DFT results

According to r2SCAN+rVV10, MoCl5 adsorbed on a full inhibitor layer of imidazole (bound by imidazole → C3H3N2* + ½ H2; 3.9 per nm²), less one molecule per cell, on clean TiN(100) surface (1.78 nm² of surface per supercell) (remark: the inhibitors move aside, over an unknown barrier) has a shortest distance from the molecule's Cl to the surface's Ti of 2.38 Å, a vertical position of the precursor's Mo atom relative to the topmost non-hydrogen atom of the unperturbed layer, positive above of -2.1 Å and a net Bader charge on the adsorbed molecule of -1.18 e.